First-principles data

Within PBE+D3(BJ), ordered CdAl2Se1.5S2.5 (space group Cm) (remark: doubtful: it includes the strain energy of another functional's geometry) is found to have an enthalpy of mixing ΔH_mix from the I41/amd end members CdAl2S4 and CdAl2Se4 of 13.02 meV per atom.